Computed values

We ran GGA-PBEsol on Re-site vanadium in cubic ReO₃ (substitution level 1/8) (remark: doubtful: the k-mesh, or the interpolation on it, may be too coarse) and found that its density of electronic states g(E) within roughly 0.4 eV on either side of the Fermi level is 0.206 states/eV per atom.